* scandium-doped TiO₂ anatase with interstitial lithium (1 Sc in place of Ti and 1 Li_int in 16 formula units), most stable configuration found, fully relaxed cell, orthorhombic Pmm2: r²SCAN+rVV10 (remark: not checked against measurements) effective coordination number (ECoN) of Ti 5.9, largest titanium shift from the ideal position 0.06 angstrom, largest oxygen shift from the ideal position 0.21 angstrom, mean distance between lithium and its coordinating neighbours 1.922 angstrom, smallest nearest-neighbor distance around Li 1.896 angstrom, effective coordination number (ECoN) of Li 4.3